Calculated properties

NbN on eleven AlN monolayers on GaN at a strain of +0%, with In located in channel plane 4 by PBE (remark: planes in order from the GaN) -> sheet density 30.2 10¹²/cm², mean barrier height 1.57 eV, least buckling of a nitride plane 0.57 Å, depth of the electron gas 7.77 Å, subband splitting 1.00 eV
HfN on nitride planes Al·Al·Al·Al·Al·Al·Al·Al·Al·Al·Al·Al·Al·Al on GaN at −2% strain, In in channel plane 2 by PBE (remark: planes in order from the GaN) -> sheet density 42.5 10¹²/cm², least buckling of a nitride plane 0.60 Å, depth of the electron gas 3.68 Å, subband splitting 1.06 eV